First-principles data

* TiMnV4Mo2 in Pmmn, -0.8% biaxial strain in the (001) plane: r2SCAN mean density of states in a window of roughly ±0.4 eV centred on E_F 1.021 states/eV per atom, strain energy per atom 1.639 meV/atom, mean in-plane normal stress in the tension-positive convention -2.258 GPa
* Mg2Sc3MnS8 in R-3m: LDA mean density of states in a window of roughly ±0.4 eV centred on E_F 0.195 states/eV per atom, electron spin polarization in an energy window around E_F 46.01 %, highest spin magnetic moment among all atomic sites 3.662 μ_B
* orthorhombic Al4Ag3IrTa4 in Amm2, at 10 GPa: LDA mean density of states in a window of roughly ±0.4 eV centred on E_F 0.564 states/eV per atom
* orthorhombic FeMnYSi2 in F222: r2SCAN mean density of states in a window of roughly ±0.4 eV centred on E_F 0.516 states/eV per atom, electron spin polarization in an energy window around E_F -27.31 %, highest spin magnetic moment among all atomic sites 2.540 μ_B